First-principles data

one Ni atom on free-standing monolayer 1H-TaS2 with O in place of one S of the upper face (where it lands from above, in a periodic sheet of 48 atoms) was studied in rev-vdW-DF2, where its work function of the atom-bearing side equals 5.88 eV.
Within RPBE on rescaled r2SCAN geometries, a freestanding 0.76 nm (110) film of Cu in Fm3̄m (6 atomic layers, with 5.5 Cl atoms/nm² adsorbed in an ordered layer on the top face) (remark: this method missed its lab check on elements' work functions) is found to have a WF (avg. of top and bottom faces) of 4.92 eV.